Calculated properties

Q: What does PBEsol+DMFT give for Mn4Co2GaSi [P-4m2] (+2.4% biaxial strain in the (001) plane)?
A: The computed band gap is 0.00 eV.

Task: estimate the DFT-HSE06 result for Lu3O [P6_3/mcm] (biaxial ε∥ = +1.6%, (10-10) plane).
Answer: computed band gap 0.00 eV